First-principles data

According to PBEsol0+SOC, TaNb₃Sn₂O₁₂ (space group No. 1) has an energy of mixing from Ta2SnO6 and Nb2SnO6 in the C2/c structure of 0.017 meV/atom.